Simulation summary

* KTiF₂BrCl (space group I4/mmm): BLYP (remark: doubtful: it includes the strain energy of another functional's geometry) ΔHf -2.53 eV/atom
* BaCd2 (space group P6/mmm): MS-B86bl (remark: doubtful: it relaxed to a cell whose proportions differ from the given one's by over 8%) ΔHf -0.34 eV/atom